First-principles data

Crystal & Space group & Case & experiment & Theory & Computed electronic band gap [eV] \\
\hline
rhombohedral In4Al3N2Sb5 & R3m & - & - & HSE & 0.00 \\
zinc orthosilicate phase II & - & P = 6 GPa & Zn2SiO4 (willemite, R-3) at ambient pressure: band gap 5.4 eV & DD-r2SCANH & 6.67 \\
tetragonal MoRu3 & I4/mmm & - & - & HSE & 0.00 \\
rhombohedral InAl3P2As2 & R3m & biaxial ε∥ = -1%, (0001) plane & - & r2SCAN0 & 2.72 \\
tetragonal SrFe2SiP & I4mm & - & - & r²SCAN & 0.00 \\
Al2PSb & R3m & at 1 GPa & - & revM06 & 2.34 \\
orthorhombic InAlN2 & Pmc21 & biaxial ε∥ = -2.4%, (010) plane & Al0.5In0.5N (alloy, wurtzite, P63mc): optical gap 2.56 eV (film, sputtered on sapphire, degenerate n-type 10^20-10^21 cm-3, Burstein-Moss shifted) & GGA-PBEsol & 1.41 \\
hexagonal YIrAl & P-62m & - & - & GGA-PBEsol & 0.00 \\
tetragonal CoNi2 & I4/mmm & biaxial ε∥ = -1%, (001) plane & - & optB88-vdW & 0.00 \\
La2SeSF2 & Imm2 & - & - & GGA-PBEsol & 1.33 \\
cubic Ag7P & Fm-3m & - & - & HSE12 & 0.00 \\
orthorhombic BaAuSi & Pmma & - & - & optPBE-vdW & 0.00 \\